compound & space group & case & functional & remark & result \\
\hline
MoCs$_{2}$OCl$_{5}$ & I4mm & - & r²SCAN+D3(BJ)-ATM & - & largest single-site spin moment (m$_{max}$) 0.481 Bohr magnetons \\
ZrSc$_{3}$ & P-6m2 & Na incorporated on the Zr sublattice, substituted fraction x = 1/9 & r²SCAN+SOC & doubtful: it includes the strain energy of another functional's geometry & substitutional energy 1.45 eV \\
NiCoMn$_{2}$ & I-4m2 & - & MEAM (force field) & - & c$_{44}$ 75.08 GPa; ν$_{H}$ 0.343; polycrystalline P-wave velocity 5.442 km/s; transverse sound velocity v$_{t}$ of the polycrystalline aggregate 2.662 km/s; θ$_{D}$ from the mean sound velocity 393.4 K \\
TaHfK$_{2}$O$_{6}$ & Fm-3m & Cs incorporated on the K sublattice, substituted fraction x = 1/8 & r²SCAN+SOC & - & density of states within about 0.4 eV of the Fermi energy 0.534 states/eV per atom \\
LaC8 & P6/mmm & (10-11) surface, 12.7 Å film & r²SCAN+D3(BJ) & - & density of states within about 0.2 eV of the Fermi energy 0.166 states/eV per atom \\
L12 TaCo3 & Pm-3m & (311) surface, 6.5 Å film & PBEsol & - & net magnetic moment μ 0.63 μB/atom \\
BaLiSb & P6$_{3}$/mmc & neutral Ba monovacancy, vs. pure elements, 24 atoms/cell & LDA & doubtful: it includes the strain energy of another functional's geometry & E$_{form}$ 3.99 eV \\
YFrPo$_{2}$ & P6$_{3}$/mmc & - & PBEsol & - & formation energy per atom -1.10 eV atom⁻¹ \\
fergusonite YNbO4 & C2/c & Hf substituting for Y, 1 in 8 & r2SCAN & doubtful: two programs disagree under PBEsol & substitutional energy 2.15 eV \\
ordered Sn$_{0.5}$Ge$_{0.5}$Te & Pm & In incorporated on the Ge sublattice (site 2 of 2), substituted fraction x = 1/8 & vdW-DF-cx & doubtful: it includes the strain energy of another functional's geometry & substitutional energy -0.39 eV \\
C15 Co$_{2}$Ti & - & Au incorporated on the Co sublattice, substituted fraction x = 1/16 & HISS & - & density of states within about 0.4 eV of the Fermi energy 0.427 states/eV per atom; degree of spin polarisation around E$_{F}$ -11.53 %; largest single-site spin moment (m$_{max}$) 1.859 Bohr magnetons \\
Hf6AgSb2 & P-62m & - & PBEsol & - & c$_{33}$ 165.2 GPa; c$_{44}$ 79.19 GPa; ν$_{H}$ 0.296; polycrystalline P-wave velocity 4.127 km/s; transverse sound velocity v$_{t}$ of the polycrystalline aggregate 2.221 km/s; θ$_{D}$ from the mean sound velocity 267.9 K \\